First-principles data

Cadmium at the palladium position (site 4 of 4) in Pd9ZnBi2 (P4/mmm, tetragonal) (5.56% Cd) was studied in DFT-PBEsol, where its electronic DOS in a window of about ±0.4 eV centered on the Fermi energy equals 0.399 states/eV per atom.
Sc substituting for Zr in CaZrP2 (R-3m) (1 in 7) was studied in DFT-HSE06, where its electronic DOS in a window of about ±0.4 eV centered on the Fermi energy equals 0.145 states/eV per atom.
Within MS2, cubic strontium ferrate(IV) is found to have an electronic DOS in a window of about ±0.4 eV centered on the Fermi energy of 0.224 states/eV per atom, a DOS spin polarization near E_F of -30.63 % and a highest spin moment of any atom of 2.963 μ_B. Experimentally, it has an ordered moment of 2.7 μB (cubic perovskite, for Fe, 77 K, stoichiometric, helical order).
A neutral gold vacancy defect in Pt4PdAu (P4/mmm, tetragonal) (24-atom cell) was studied in BEEF-vdW, where its electronic DOS in a window of about ±0.4 eV centered on the Fermi energy equals 1.496 states/eV per atom.
Ti substituting for Ta in TaIr (I41/amd) (1 in 18) was studied in mBEEF, where its electronic DOS in a window of about ±0.4 eV centered on the Fermi energy equals 0.549 states/eV per atom.
Within DFT-PBEsol, Pd2CuSn4 (C2/m, monoclinic) is found to have an electronic DOS in a window of about ±0.4 eV centered on the Fermi energy of 0.380 states/eV per atom.
A neutral phosphorus vacancy defect in TaNb3As2P2 (C2, monoclinic) (32-atom cell) was studied in DFT-r2SCAN, where its electronic DOS in a window of about ±0.4 eV centered on the Fermi energy equals 0.355 states/eV per atom.
Cobalt at the aluminum position in β1-Cu3Al (Fm-3m, cubic) (1 in 8) was studied in DFT-r2SCAN, where its electronic DOS in a window of about ±0.4 eV centered on the Fermi energy equals 0.273 states/eV per atom, its DOS spin polarization near E_F equals -5.37 %, its total spin magnetic moment of the cell equals 2.077 μ_B and its highest spin moment of any atom equals 1.965 μ_B.
Within TPSS, CrFe2Al (F-43m, cubic) is found to have an electronic DOS in a window of about ±0.4 eV centered on the Fermi energy of 1.177 states/eV per atom, a DOS spin polarization near E_F of 18.39 % and a highest spin moment of any atom of 2.235 μ_B.
A neutral palladium-on-indium antisite defect in SrPd4In (F-43m, cubic) (24-atom cell) was studied in DFT-PBEsol, where its electronic DOS in a window of about ±0.4 eV centered on the Fermi energy equals 0.561 states/eV per atom.
Within DFT-r2SCAN, gold at the silver position in LaAg3Al2 (P6/mmm, hexagonal) (11.1% Au) is found to have an electronic DOS in a window of about ±0.4 eV centered on the Fermi energy of 0.519 states/eV per atom.
A neutral Ru vacancy in HfRu2FeC (P4/mmm) (30-atom cell) was studied in optPBE-vdW, where its electronic DOS in a window of about ±0.4 eV centered on the Fermi energy equals 0.598 states/eV per atom, its total spin magnetic moment of the cell equals 0.008 μ_B and its highest spin moment of any atom equals 0.002 μ_B.